Relaxed structures from a DFT study of an ordered monolayer of the thiol C8H18S (R-SH → RS* + H*, R = octyl, H* on a surface anion) on bare β-Ga2O3(010)

They can include metastable forms, forms that only their symmetry keeps from distorting, and reference structures, such as a clean host or a free molecule. Many lattices were held, and may come from another functional. Learned potentials proposed many of the starting structures, and made any amorphous part.

A slab (24 C, 24 Ga, 54 H, 36 O and 3 S atoms), relaxed in rev-vdW-DF2 with the first 20 atoms held:
141
Lattice="2.8843 11.8541 0 -5.7975 0 0 0 0 36" pbc="T T F"
O -4.342 0.069 1.014
O -4.298 3.641 1.036
O -1.664 3.983 1
O -1.263 7.878 1
O 1.372 8.219 1.036
O 1.416 11.791 1.014
Ga -4.383 1.8 1.404
Ga -0.049 4.481 1.366
Ga -2.877 7.38 1.366
Ga 1.456 10.06 1.404
Ga -1.458 0.983 2.488
Ga -2.792 4.064 2.47
Ga -0.135 7.796 2.471
Ga -1.469 10.877 2.488
O 0.099 5.854 2.574
O -3.025 6.006 2.574
O 0.068 2.008 2.723
O -2.979 2.07 2.684
O 0.053 9.79 2.684
O -2.995 9.852 2.723
O -1.498 0.033 4.142
O -1.621 4.047 4.1
O -1.297 7.791 4.111
O 1.297 7.982 4.129
O -4.236 3.873 4.157
Ga 0 4.914 4.213
Ga -2.932 6.961 4.191
O -1.441 11.838 4.155
Ga -4.482 1.902 4.273
Ga 1.534 9.962 4.252
Ga -2.785 4.023 5.644
Ga -1.483 1.037 5.698
O -3.048 2.077 5.72
O -3.01 5.914 5.695
O 0.035 5.913 5.746
Ga -0.127 7.821 5.664
O 0.084 9.799 5.686
Ga -1.476 10.844 5.727
O 0.123 1.944 5.806
O -3.064 9.912 5.764
O -1.556 0 7.246
O -1.575 4.081 7.209
Ga -3.008 6.915 7.244
O -1.431 7.837 7.192
O 1.297 7.971 7.153
Ga -4.478 1.897 7.346
O -4.282 3.892 7.345
Ga 1.477 9.922 7.253
O -1.426 11.806 7.338
Ga 0.014 5.004 7.375
O -3.07 2.137 8.644
O 0.148 9.618 8.639
Ga -2.703 4.025 8.716
Ga -1.702 0.928 8.839
Ga -0.434 7.802 8.791
O 0.009 1.701 8.917
O -3.125 5.942 8.864
O 0.158 6.042 8.906
O -3.058 10.239 8.867
Ga -1.262 10.79 8.918
H -4.162 6.001 9.059
H -0.099 2.491 9.518
H -3.215 9.606 9.598
H -3.733 7.878 10.577
S 0.149 11.642 10.599
S -1.659 3.56 10.716
S -1.37 8.553 10.826
H -4.013 1.821 10.93
H -1.341 5.9 11.123
H 0.136 5.001 11.432
C -3 7.916 11.402
C -3.641 1.031 11.596
C -0.953 4.994 11.6
H -2.613 11.776 11.645
H -2.877 6.88 11.747
H 1.869 9.74 12.118
H -2.899 1.477 12.276
C -4.752 0.325 12.359
C -3.508 8.809 12.54
H 0.475 7.65 12.73
H -0.126 2.089 12.796
H -3.397 5.371 12.95
H -1.457 11.305 12.898
C -1.258 4.94 13.097
H -2.658 9.112 13.18
C -5.446 1.259 13.35
H -3.027 3.685 13.275
C 1.233 8.105 13.394
H -1.434 0.048 13.526
C -2.714 4.717 13.523
H -0.907 5.898 13.525
H -0.635 4.159 13.569
H 0.046 9.857 13.824
H 1.713 7.278 13.949
H -4.689 1.718 14.016
C -0.69 0.527 14.194
C 0.528 9.033 14.385
H -1.27 7.856 14.535
H -1.911 2.248 14.651
H 2.686 11.548 14.734
C -2.883 4.975 15.022
H 0.805 5.443 14.985
H 1.273 9.509 15.051
C -1.405 1.429 15.196
H -2.544 6.003 15.248
C -0.523 8.304 15.22
H -3.202 0.242 15.409
H -4.646 3.759 15.361
H -2.197 4.311 15.581
C -4.302 4.795 15.553
H -0.048 7.454 15.747
H -1.685 10.06 15.738
H -0.654 1.917 15.849
C -2.427 0.692 16.061
H -3.079 8.037 16.227
C -1.25 9.175 16.245
H -3.562 2.444 16.585
H 0.95 11.695 16.57
C -4.432 5.115 17.044
H -0.77 5.407 16.98
C -2.36 8.418 16.976
H -0.524 9.573 16.98
C -3.095 1.589 17.102
H -4.163 6.175 17.211
H -4.947 0.453 17.303
H -0.284 3.786 17.481
H -1.929 7.524 17.464
H 2.241 10.15 17.55
H -3.693 4.524 17.62
C -0.036 4.859 17.597
H -2.319 2.019 17.763
C -4.149 0.869 17.942
C -3.104 9.258 18.013
H -3.707 0.03 18.504
H 1.885 8.683 18.492
H -4.62 1.549 18.669
H -2.424 9.608 18.807
C -0.194 5.273 19.059
H -0.003 6.352 19.185
H -1.21 5.067 19.432
H 0.518 4.733 19.706

A slab (24 C, 24 Ga, 54 H, 36 O and 3 S atoms), relaxed in rev-vdW-DF2 with the first 20 atoms held:
141
Lattice="2.8843 11.8541 0 -5.7975 0 0 0 0 36" pbc="T T F"
O -4.342 0.069 1.014
O -4.298 3.641 1.036
O -1.664 3.983 1
O -1.263 7.878 1
O 1.372 8.219 1.036
O 1.416 11.791 1.014
Ga -4.383 1.8 1.404
Ga -0.049 4.481 1.366
Ga -2.877 7.38 1.366
Ga 1.456 10.06 1.404
Ga -1.458 0.983 2.488
Ga -2.792 4.064 2.47
Ga -0.135 7.796 2.471
Ga -1.469 10.877 2.488
O 0.099 5.854 2.574
O -3.025 6.006 2.574
O 0.068 2.008 2.723
O -2.979 2.07 2.684
O 0.053 9.79 2.684
O -2.995 9.852 2.723
O -1.481 0.037 4.15
O -1.624 4.07 4.102
O -1.296 7.771 4.101
O 1.312 7.972 4.149
O -4.228 3.88 4.157
Ga 0.005 4.915 4.188
Ga -2.927 6.939 4.211
O -1.442 11.833 4.151
Ga -4.475 1.891 4.267
Ga 1.551 9.964 4.294
Ga -2.789 4.021 5.636
Ga -0.124 7.858 5.642
Ga -1.466 1.034 5.71
O -3.038 2.072 5.706
O 0.065 5.932 5.713
O 0.109 9.781 5.662
Ga -1.438 10.81 5.71
O 0.121 1.992 5.791
O -2.986 5.929 5.76
O -3.043 9.89 5.803
O -1.543 3.988 7.186
Ga 0.038 4.91 7.233
O -1.378 7.844 7.182
O -1.512 0.025 7.267
Ga -4.466 1.87 7.312
O -4.222 3.895 7.309
Ga -2.967 6.957 7.306
O 1.296 7.966 7.294
O -1.39 11.832 7.273
Ga 1.687 9.966 7.46
O 0.135 9.757 8.625
O -3.105 2.139 8.674
Ga -2.695 3.967 8.685
Ga -0.238 7.93 8.684
O 0.118 5.989 8.751
Ga -1.713 0.913 8.872
O 0.029 1.624 8.907
O -2.962 5.894 8.886
Ga -1.358 10.817 8.872
O -2.967 10.029 8.974
H 0.064 2.333 9.6
H -0.235 5.54 9.567
H -2.431 6.295 9.634
S -1.161 3.898 10.497
S -3.017 0.14 10.628
S -1.171 7.811 10.82
H 1.437 10.159 10.77
H 0.566 6.147 11.33
H 1.22 7.8 11.287
C 0.883 10.748 11.518
C 0.37 7.188 11.636
H -0.437 0.344 11.849
H 0.183 10.098 12.065
H -2.443 2.788 12.235
C -1.775 3.665 12.209
H -2.341 4.562 12.51
C 1.817 11.514 12.453
H -2.42 10.016 12.623
H 0.032 2.598 12.705
H 0.131 4.345 12.927
H -1.665 0.304 13.129
C -0.532 3.473 13.078
C 0.282 7.268 13.155
H -3.373 7.495 13.336
C -3.066 10.618 13.291
H -0.526 6.607 13.524
H -0.003 8.293 13.454
H -3.938 5.844 13.6
H -4.527 0.347 13.674
C 1.617 6.904 13.811
H 2.121 9.897 13.869
C -2.216 11.45 14.254
H -0.502 10.145 14.459
C -0.788 3.308 14.576
H -1.322 2.357 14.772
H 0.023 0.173 14.919
H -4.575 2.583 14.921
H -1.449 4.117 14.942
C -1.249 10.636 15.112
H 1.02 4.321 15.16
C 0.536 3.343 15.344
C 1.633 7.148 15.319
H -2.027 7.443 15.406
H 1.341 8.198 15.514
H -1.8 9.816 15.615
H -2.91 0.479 15.681
H -2.544 5.811 15.84
H 0.859 6.526 15.81
C -2.804 6.881 15.959
C -0.528 11.474 16.169
H 1.295 10.322 16.293
H -4.161 0.057 16.859
C 0.417 3.127 16.85
H 0.036 2.107 17.048
C 0.502 10.68 16.976
H -3.282 2.667 17.116
H -0.338 3.821 17.269
H -3.697 4.361 17.404
C -2.733 7.257 17.44
H 0.02 9.773 17.386
H -0.59 7.503 17.468
C -4.048 3.324 17.573
H -2.978 8.332 17.555
H -1.264 0.54 17.728
H -1.135 5.902 17.97
H -3.514 6.708 18.004
C -1.363 6.981 18.061
C 1.129 11.485 18.112
H 1.887 10.899 18.657
H 0.366 11.805 18.841
C -4.109 3.056 19.077
H -4.431 2.012 19.248
H -1.979 2.668 19.346
H -4.891 3.694 19.53
C -1.264 7.409 19.523
H -2.452 4.355 19.648
H -1.447 8.492 19.63
C -2.771 3.306 19.772
H -0.269 7.195 19.943
H -2.01 6.886 20.144
H -2.825 3.099 20.852

A slab (24 C, 24 Ga, 54 H, 36 O and 3 S atoms), relaxed in rev-vdW-DF2 with the first 20 atoms held:
141
Lattice="2.8843 11.8541 0 -5.7975 0 0 0 0 36" pbc="T T F"
O -4.342 0.069 1.014
O -4.298 3.641 1.036
O -1.664 3.983 1
O -1.263 7.878 1
O 1.372 8.219 1.036
O 1.416 11.791 1.014
Ga -4.383 1.8 1.404
Ga -0.049 4.481 1.366
Ga -2.877 7.38 1.366
Ga 1.456 10.06 1.404
Ga -1.458 0.983 2.488
Ga -2.792 4.064 2.47
Ga -0.135 7.796 2.471
Ga -1.469 10.877 2.488
O 0.099 5.854 2.574
O -3.025 6.006 2.574
O 0.068 2.008 2.723
O -2.979 2.07 2.684
O 0.053 9.79 2.684
O -2.995 9.852 2.723
O -4.217 3.866 4.109
O -1.606 4.046 4.06
O -1.28 7.812 4.13
O -1.492 0.04 4.185
Ga -4.466 1.866 4.249
Ga 0.015 4.901 4.176
Ga -2.914 6.969 4.22
O 1.316 7.998 4.165
O -1.432 11.807 4.153
Ga 1.54 9.975 4.274
Ga -2.803 4.041 5.544
O -3.031 2.03 5.699
O 0.095 5.909 5.689
Ga -0.098 7.815 5.686
O 0.107 9.802 5.736
Ga -1.464 10.833 5.735
Ga -1.454 1.011 5.796
O 0.14 1.932 5.756
O -2.93 5.961 5.754
O -3.086 9.956 5.823
O -4.212 3.886 7.069
O -1.533 3.959 7.054
Ga 0.025 4.884 7.22
Ga -4.424 1.885 7.263
O -1.256 7.699 7.312
O 1.343 7.925 7.258
Ga 1.494 10.017 7.35
O -1.44 11.83 7.328
Ga -2.9 6.899 7.401
O -1.475 0.135 7.49
Ga -2.803 4.053 8.407
O 0.094 9.768 8.621
O 0.035 2.227 8.672
O -3.075 2.261 8.749
Ga 0.012 7.809 8.743
O -2.917 9.666 8.724
O 0.165 5.775 8.844
O -3.029 5.778 8.923
Ga -1.39 10.799 8.906
Ga -1.551 1.199 9.097
H 1.158 5.731 9.09
H 0.497 2.314 9.535
H -3.375 9.445 9.573
S -1.643 11.837 10.823
S 0.695 8.164 10.863
H -3.34 2.862 11.146
H 0.405 5.777 11.211
S -1.335 1.435 11.337
H -2.009 9.506 11.516
C 0.767 6.604 11.837
C -2.75 2.429 11.967
C -1.754 10.439 12.04
H -3.971 6.412 12.084
H -1.937 4.407 12.374
H -0.738 10.315 12.448
H -3.411 1.73 12.499
H 2.027 10.849 12.702
H -1.13 6.945 12.793
C -2.242 3.503 12.934
C -0.086 6.735 13.098
C -2.765 10.727 13.145
H -5.23 0.982 13.355
H -1.334 3.141 13.453
H -4.246 4.136 13.481
H 0.505 8.772 13.497
H -0.104 5.76 13.621
H -2.808 9.825 13.789
C -5.317 0.092 14.006
C -3.306 3.837 13.985
C 0.386 7.826 14.058
H -2.751 5.88 14.447
H 1.394 7.572 14.441
H -3.545 2.909 14.54
H -1.441 11.805 14.483
H -1.556 0.524 14.582
H -1.592 8.224 14.82
C -2.884 4.919 14.977
C -0.574 0.373 15.077
C -0.573 8.058 15.223
H -0.135 2.483 15.307
H -1.889 4.663 15.393
H -0.1 10.15 15.446
H 0.917 5.323 15.711
H 2.191 11.335 15.723
H -0.643 7.146 15.846
C -0.249 1.587 15.948
C -3.878 5.095 16.125
C -0.186 9.254 16.091
H -5.06 1.434 16.431
H -2.275 2.069 16.547
H 0.824 9.092 16.519
H -3.376 7.15 16.586
H -3.989 4.131 16.659
H -2.194 9.648 16.785
C -1.297 1.86 17.027
C -3.484 6.186 17.121
C -1.178 9.541 17.217
H -0.761 11.654 17.308
H -0.82 3.943 17.371
H -2.483 5.959 17.537
H -1.446 0.944 17.628
H 0.314 6.563 17.854
H -1.23 8.673 17.903
C -0.933 3.014 17.961
C -0.838 10.803 18.009
C 1.318 6.356 18.27
H 0.06 2.816 18.408
H 0.167 10.689 18.46
H -2.962 3.422 18.654
H 1.782 8.443 18.715
H -2.864 11.264 18.67
H 1.228 5.401 18.82
C -1.96 3.227 19.072
C -1.857 11.128 19.1
C 1.712 7.474 19.236
H -4.48 0.198 19.639
H -2.038 2.334 19.714
H -1.695 4.081 19.716
H -3.101 7.273 19.691
H -1.922 10.313 19.84
H 0.982 7.583 20.053

A slab (16 C, 24 Ga, 36 H, 36 O and 2 S atoms), relaxed in rev-vdW-DF2 with the first 20 atoms held:
114
Lattice="2.8843 11.8541 0 -5.7975 0 0 0 0 36" pbc="T T F"
O -4.342 0.069 1.014
O -4.298 3.641 1.036
O -1.664 3.983 1
O -1.263 7.878 1
O 1.372 8.219 1.035
O 1.416 11.791 1.014
Ga -4.383 1.8 1.404
Ga -0.049 4.481 1.366
Ga -2.877 7.38 1.366
Ga 1.456 10.06 1.404
Ga -1.458 0.983 2.488
Ga -2.792 4.064 2.47
Ga -0.135 7.796 2.471
Ga -1.469 10.877 2.488
O 0.099 5.854 2.574
O -3.025 6.006 2.574
O 0.068 2.008 2.723
O -2.979 2.07 2.684
O 0.053 9.79 2.684
O -2.995 9.852 2.723
O -1.487 0.01 4.145
O -4.233 3.885 4.118
O -1.615 4.08 4.068
O -1.308 7.796 4.122
Ga 0.008 4.919 4.184
Ga -2.935 6.937 4.228
O 1.307 7.985 4.179
O -1.437 11.811 4.162
Ga -4.477 1.877 4.289
Ga 1.566 9.955 4.282
O -3.036 2.069 5.65
Ga -2.813 4.007 5.557
Ga -1.495 1.038 5.694
O 0.094 5.942 5.702
Ga -0.154 7.837 5.668
O 0.113 9.778 5.729
Ga -1.445 10.848 5.746
O 0.108 1.944 5.782
O -2.955 5.935 5.775
O -3.039 9.904 5.831
O -4.286 3.847 7.144
O -1.546 3.972 7.08
Ga -0.001 4.92 7.229
O -4.323 0.022 7.317
O -1.549 0.059 7.289
O -1.264 7.72 7.318
Ga 1.527 9.994 7.339
Ga -2.886 6.864 7.414
O 1.42 7.975 7.394
Ga -4.667 1.91 7.463
Ga -2.827 4.035 8.429
O 0.089 9.759 8.582
O -3.062 2.267 8.767
O 0.175 5.82 8.836
Ga -0.026 7.834 8.781
Ga -1.601 1.1 8.86
O -3.02 5.767 8.944
Ga -1.249 10.956 8.918
O 0.011 1.89 8.98
O -2.954 10.162 8.975
H 1.163 5.742 9.079
H -3.266 9.667 9.763
S 0.091 11.813 10.612
H -4.386 1.767 10.782
H -1.243 5.452 11
S 0.128 8.107 11.013
H 1.324 6.014 11.131
C -3.626 1.371 11.472
H -2.851 2.139 11.628
C 0.524 6.465 11.735
H 2.785 11.794 11.815
C -0.649 5.503 11.93
H -0.227 4.489 12.092
H -1.798 10.671 12.456
H -3.255 4.635 12.603
H 0.973 6.712 12.712
C -2.339 11.613 12.676
C -4.227 0.913 12.796
H -2.058 6.822 12.913
H 1.142 10.192 12.944
C -1.542 5.864 13.117
H -4.741 1.794 13.225
H -3.428 0.643 13.511
C -2.569 4.785 13.46
H -2.045 3.817 13.603
H -3.419 9.283 13.815
C 1.731 10.181 13.881
C 2.611 11.428 13.937
H -0.906 6.041 14.006
H -0.685 8.872 13.985
H -0.907 0.472 14.081
H 0.688 3.923 14.187
H -3.872 6.089 14.596
C -3.38 5.105 14.719
H -2.524 11.381 14.824
H 0.503 7.906 14.861
C -0.13 8.81 14.94
C -4.43 4.047 15.054
C 0.779 10.033 15.068
H -3.93 3.069 15.193
H 0.155 10.945 15.157
H -2.689 5.22 15.576
H -1.191 3.142 15.747
H -1.75 7.757 15.965
H 1.357 9.968 16.01
C -1.11 8.644 16.1
H 0.026 5.336 16.158
H -1.772 9.521 16.19
C 0.533 4.363 16.296
C -0.501 3.277 16.597
H -0.013 2.306 16.781
H -0.576 8.531 17.059
H -4.592 4.489 17.165
H -1.106 3.522 17.484

A slab (16 C, 24 Ga, 36 H, 36 O and 2 S atoms), relaxed in rev-vdW-DF2 with the first 20 atoms held:
114
Lattice="2.8843 11.8541 0 -5.7975 0 0 0 0 36" pbc="T T F"
O -4.342 0.069 1.014
O -4.298 3.641 1.036
O -1.664 3.983 1
O -1.263 7.878 1
O 1.372 8.219 1.035
O 1.416 11.791 1.014
Ga -4.383 1.8 1.404
Ga -0.049 4.481 1.366
Ga -2.877 7.38 1.366
Ga 1.456 10.06 1.404
Ga -1.458 0.983 2.488
Ga -2.792 4.064 2.47
Ga -0.135 7.796 2.471
Ga -1.469 10.877 2.488
O 0.099 5.854 2.574
O -3.025 6.006 2.574
O 0.068 2.008 2.723
O -2.979 2.07 2.684
O 0.053 9.79 2.684
O -2.995 9.852 2.723
O -1.468 0.019 4.144
O -1.644 4.104 4.129
O -1.297 7.773 4.111
O 1.29 7.961 4.148
O -1.418 11.837 4.148
Ga -4.471 1.911 4.237
O -4.23 3.896 4.164
Ga -0.001 4.932 4.223
Ga -2.934 6.944 4.207
Ga 1.538 9.946 4.24
Ga -1.439 1.014 5.715
O -3.008 2.064 5.658
Ga -2.793 4.073 5.695
Ga -0.156 7.818 5.67
O -2.967 9.809 5.675
O 0.136 9.764 5.704
Ga -1.406 10.819 5.71
O 0.114 2.005 5.758
O 0.033 5.906 5.786
O -2.991 5.995 5.781
Ga -4.311 1.893 7.149
O -4.481 0.005 7.237
Ga 1.761 9.935 7.228
O 1.205 11.768 7.199
O -4.235 3.837 7.266
O -1.6 3.954 7.26
Ga -2.974 7.004 7.349
O -1.36 7.896 7.277
O 1.237 8.05 7.344
Ga 0 4.855 7.355
O -3.16 2.01 8.663
Ga -0.185 7.619 8.729
Ga -2.722 3.896 8.827
O -3.093 5.911 8.823
O -3.128 9.885 8.835
Ga -1.963 0.642 8.949
O 0.165 5.833 8.881
H -4.106 5.879 9.044
Ga -2.136 11.401 9.026
O -0.278 0.966 9.532
O -0.384 11.366 9.787
H -0.13 10.457 10.159
H -3.879 7.33 10.587
S -0.211 8.541 10.744
S -2.264 4.165 10.989
H -4.464 1.937 11.051
H -1.927 1.773 11.318
C 1.499 8.044 11.308
H 2.114 8.955 11.261
C -2.526 2.554 11.816
C -3.976 2.135 12.021
H 0.711 5.515 12.011
H -0.155 0.095 12.243
H -3.459 0.08 12.493
H -4.531 2.973 12.481
C 1.478 7.425 12.699
H -2.048 2.704 12.8
H -0.495 6.546 12.783
C -4.058 0.904 12.929
C 0.559 6.215 12.853
H -3.273 7.128 12.915
C -5.482 0.415 13.194
H 1.208 8.19 13.447
H -0.293 1.263 13.559
H -0.515 3.859 13.59
H 1.175 10.369 13.735
H -2.113 10.252 13.827
H -3.582 1.144 13.9
H -4.055 4.947 14.148
C 0.772 5.481 14.179
C -2.653 11.136 14.22
C -0.355 4.494 14.481
H -1.298 5.058 14.622
C 1.727 10.733 14.625
H 0.849 6.212 15.008
H 1.175 11.627 14.97
H -2.097 11.449 15.126
H -1.623 2.16 15.151
H -0.257 8.817 15.225
H -3.515 8.791 15.406
H -5.026 2.953 15.5
C -0.107 3.6 15.696
C 1.692 9.67 15.725
C -1.312 2.725 16.05
C 0.274 9.237 16.096
H -2.169 3.375 16.308
H -0.32 10.093 16.456
H 0.163 4.223 16.57
H 2.204 10.068 16.62
H -0.191 1.085 16.947
H 0.275 8.472 16.888
C -1.037 1.75 17.192
H -1.911 1.114 17.406
H -0.778 2.286 18.119

A slab (16 C, 24 Ga, 36 H, 36 O and 2 S atoms), relaxed in rev-vdW-DF2 with the first 20 atoms held:
114
Lattice="2.8843 11.8541 0 -5.7975 0 0 0 0 36" pbc="T T F"
O -4.342 0.069 1.014
O -4.298 3.641 1.036
O -1.664 3.983 1
O -1.263 7.878 1
O 1.372 8.219 1.035
O 1.416 11.791 1.014
Ga -4.383 1.8 1.404
Ga -0.049 4.481 1.366
Ga -2.877 7.38 1.366
Ga 1.456 10.06 1.404
Ga -1.458 0.983 2.488
Ga -2.792 4.064 2.47
Ga -0.135 7.796 2.471
Ga -1.469 10.877 2.488
O 0.099 5.854 2.574
O -3.025 6.006 2.574
O 0.068 2.008 2.723
O -2.979 2.07 2.684
O 0.053 9.79 2.684
O -2.995 9.852 2.723
O -1.627 4.061 4.113
O -1.319 7.789 4.066
O 1.308 7.983 4.122
O -1.488 0.045 4.159
O -4.238 3.868 4.175
Ga 0 4.912 4.213
Ga -2.939 6.938 4.193
O -1.436 11.843 4.151
Ga -4.488 1.896 4.283
Ga 1.557 9.983 4.291
Ga -0.123 7.861 5.552
Ga -1.478 1.008 5.744
O -3.038 2.067 5.739
Ga -2.788 4.014 5.661
O -2.997 5.917 5.714
O 0.059 5.942 5.736
O 0.11 9.792 5.668
Ga -1.429 10.838 5.717
O 0.119 1.942 5.828
O -3.036 9.932 5.793
O -1.377 7.858 7.094
O -1.559 4.084 7.225
O 1.373 8.006 7.16
O -4.263 3.897 7.342
Ga 0.038 4.993 7.347
Ga -2.926 6.918 7.261
O -1.394 11.811 7.322
O 1.348 11.842 7.32
Ga -4.475 1.886 7.359
Ga 1.725 9.954 7.463
Ga -0.087 7.802 8.433
O -3.1 2.146 8.674
Ga -2.667 4.006 8.744
O 0.107 9.575 8.774
Ga -1.729 0.926 8.911
O -3.1 5.954 8.854
O 0.131 6.056 8.9
Ga -1.353 10.743 8.883
O -0.015 1.686 8.951
O -2.965 9.959 8.983
H -4.106 6.013 9.074
H -0.002 2.38 9.656
S -3.027 0.06 10.622
S -1.516 3.909 10.736
H 1.128 9.869 10.733
H -4.362 4.954 11.141
C 0.743 10.557 11.495
H -3.463 2.667 11.565
C -2.898 3.551 11.901
H 1.598 11.053 11.983
C -3.803 4.768 12.078
H -1.069 9.5 12.067
H -3.173 5.662 12.24
H -0.351 6.118 12.405
C -0.146 9.888 12.539
H -4.921 0.108 12.759
H -2.41 3.285 12.856
H 0.406 8.996 12.887
H 0.318 3.774 13.033
C 0.986 4.637 13.22
C 0.152 5.912 13.369
H 0.837 6.763 13.556
H -2.176 7.39 13.659
C -0.481 10.792 13.741
C -1.857 11.465 13.732
H -2.642 10.691 13.842
H 0.292 11.578 13.811
H -0.852 1.614 14.123
H -4.279 4.424 14.168
H -1.587 5.012 14.284
C -0.893 5.851 14.482
H -4.155 1.472 14.649
C -1.696 7.145 14.628
H -0.397 10.211 14.677
H -1.003 7.98 14.843
C -4.856 0.641 14.858
H 1.756 8.655 14.895
C -0.461 1.203 15.077
H -1.143 0.378 15.358
H -0.4 5.618 15.446
H -2.415 3.162 15.527
H -3.461 6.258 15.51
C -2.765 7.09 15.721
H -4.506 0.182 15.804
H 0.12 3.138 15.844
C -3.548 8.398 15.848
H -2.881 9.237 16.11
C -0.515 2.288 16.154
C -1.934 2.776 16.442
H 1.469 8.334 16.622
H -2.285 6.849 16.687
H -2.565 1.957 16.824
H -0.065 1.895 17.085
H -1.944 3.587 17.187

A slab (8 C, 24 Ga, 18 H, 36 O and 1 S atoms), relaxed in rev-vdW-DF2 with the first 20 atoms held:
87
Lattice="2.8843 11.8541 0 -5.7975 0 0 0 0 36" pbc="T T F"
O -4.342 0.069 1.014
O -4.298 3.641 1.036
O -1.664 3.983 1
O -1.263 7.878 1
O 1.372 8.219 1.035
O 1.416 11.791 1.014
Ga -4.383 1.8 1.404
Ga -0.049 4.481 1.366
Ga -2.877 7.38 1.366
Ga 1.456 10.06 1.404
Ga -1.458 0.983 2.488
Ga -2.792 4.064 2.47
Ga -0.135 7.796 2.471
Ga -1.469 10.877 2.488
O 0.099 5.854 2.574
O -3.025 6.006 2.574
O 0.068 2.008 2.723
O -2.979 2.07 2.684
O 0.053 9.79 2.684
O -2.995 9.852 2.723
O -4.328 0.007 4.129
O -1.512 0.034 4.145
O -1.611 4.076 4.112
O -1.302 7.761 4.086
O 1.312 7.959 4.146
O -4.222 3.894 4.167
Ga 0.017 4.934 4.238
Ga -2.929 6.909 4.219
Ga -4.505 1.925 4.269
Ga 1.569 9.968 4.268
Ga -0.119 7.826 5.589
Ga -1.579 1.026 5.709
O -0.002 2.015 5.728
O -3.11 2.107 5.744
Ga -2.734 4.014 5.666
O 0.153 9.791 5.673
O -2.987 9.9 5.746
Ga -1.401 10.829 5.664
O -2.988 5.909 5.764
O 0.039 5.887 5.82
O -1.349 7.972 7.103
O -4.188 0.058 7.181
O 1.416 8.033 7.197
O 1.372 11.833 7.231
Ga -4.779 1.895 7.31
O -1.651 3.963 7.328
Ga -2.862 6.933 7.334
Ga 1.669 9.945 7.317
O -4.341 3.783 7.492
Ga -0.062 4.953 7.477
Ga -0.047 7.798 8.479
Ga -2.925 4.301 8.759
O 0.161 9.626 8.785
Ga -1.111 10.981 8.807
O -2.985 6.101 8.909
O -0.048 6.059 8.927
Ga -0.97 0.332 9.008
O 0.24 1.677 8.997
O -2.931 10.504 8.984
O -2.716 0.233 9.809
H -2.965 1.159 10.133
H -0.509 3.521 10.588
S -2.925 3.164 10.679
H -1.716 5.796 10.902
H -0.374 7.685 11.224
C -1.283 3.736 11.341
H 0.788 5.428 11.252
H -3.669 7.515 11.349
H 1.085 9.8 11.377
H -2.223 9.612 11.529
H -0.352 0.089 11.589
C -1.302 5.209 11.739
C 0.099 5.749 12.051
C 0.128 7.277 12.129
H -1.092 3.075 12.203
C 1.539 7.86 12.221
C 1.568 9.389 12.284
C -2.815 9.96 12.396
H -4.63 0.019 12.512
C -2.777 11.486 12.469
H -1.984 5.354 12.597
H 0.483 5.319 12.996
H -0.484 7.632 12.981
H -3.753 7.446 13.115
H 0.963 9.737 13.145
H -2.319 9.541 13.291
H -0.404 0.004 13.355

A slab (8 C, 24 Ga, 18 H, 36 O and 1 S atoms), relaxed in rev-vdW-DF2 with the first 20 atoms held:
87
Lattice="2.8843 11.8541 0 -5.7975 0 0 0 0 36" pbc="T T F"
O -4.342 0.069 1.014
O -4.298 3.641 1.036
O -1.664 3.983 1
O -1.263 7.878 1
O 1.372 8.219 1.035
O 1.416 11.791 1.014
Ga -4.383 1.8 1.404
Ga -0.049 4.481 1.366
Ga -2.877 7.38 1.366
Ga 1.456 10.06 1.404
Ga -1.458 0.983 2.488
Ga -2.792 4.064 2.47
Ga -0.135 7.796 2.471
Ga -1.469 10.877 2.488
O 0.099 5.854 2.574
O -3.025 6.006 2.574
O 0.068 2.008 2.723
O -2.979 2.07 2.684
O 0.053 9.79 2.684
O -2.995 9.852 2.723
O -1.499 0.026 4.15
O -4.242 3.87 4.148
O -1.613 4.062 4.072
O -1.339 7.817 4.068
Ga 0.005 4.923 4.216
Ga -2.95 6.932 4.217
O 1.296 7.995 4.15
O -1.431 11.819 4.156
Ga -4.489 1.879 4.301
Ga 1.567 9.978 4.268
Ga -2.796 3.993 5.576
Ga -0.166 7.853 5.567
Ga -1.511 1.007 5.731
O -3.05 2.053 5.695
O -2.979 5.917 5.742
O 0.041 5.955 5.735
O 0.125 9.809 5.74
Ga -1.437 10.87 5.746
O 0.119 1.859 5.826
O -3.044 9.966 5.8
O -1.561 3.96 7.108
O -1.375 7.925 7.126
O -4.355 3.872 7.191
O 1.426 7.999 7.215
Ga 1.563 9.965 7.323
O -1.586 0.012 7.351
Ga -0.045 4.994 7.358
Ga -2.883 6.861 7.366
O -1.407 11.814 7.375
Ga -4.661 1.905 7.502
Ga -2.893 4.117 8.44
Ga -0.042 7.742 8.45
O -3.094 2.306 8.774
O 0.181 9.561 8.835
Ga -1.643 1.152 8.866
O -2.908 5.86 8.902
O 0.008 6.004 8.883
O -2.886 9.994 8.937
Ga -1.193 10.839 8.933
O 0.006 1.837 9.009
H -3.383 9.825 9.761
S 0.067 11.795 10.645
H -4.293 1.861 10.779
H -4.006 6.458 10.922
H -1.361 2.672 10.977
H 0.243 4.499 11.047
H -2.681 3.843 11.198
H -1.027 5.669 11.327
C -3.761 1.265 11.534
H 0.59 7.645 11.457
C -2.007 3.147 11.739
C 1.358 6.93 11.821
C -0.314 5.009 11.856
H -2.843 8.428 11.927
H -4.496 0.698 12.127
C -2.861 2.098 12.451
C -3.353 7.694 12.577
C -1.098 3.968 12.657
C 0.661 5.86 12.67
H -2.577 7.004 12.951
H -2.217 1.43 13.054
H -4.366 5.205 13.126
H -3.528 2.609 13.171
H -0.401 3.289 13.187
H -1.702 4.465 13.441
H -3.761 8.239 13.444
H 0.132 6.34 13.516
